Simulation summary

Crystal  Symmetry  System  Functional  Remark  Result
Mo4Rh5Zn  P4/mmm  (101) surface, 5.4 Å film  HSE06  -  density of states within about 0.2 eV of the Fermi level 0.602 states/eV per atom
La2IrGe3  P6/mmm  Pd substituting for Ir, 1 in 4  PBEsol  -  substitution energy -0.52 eV
intermetallic ZrPdAg(110) surface  I4mm, tetragonal  d_slab = 7.4 Å  mBEEF  doubtful: it includes the strain energy of another functional's geometry  surface energy 1.34 J/m²
titanium tantalum tungsten nitride Ti₂TaW₂N₅  P3m1, trigonal  neutral tantalum-site vacancy (V_Ta), 40-atom simulation cell, with respect to the elemental phases  MACE-MPA-0 (machine-learned potential)  -  defect formation energy 1.78 eV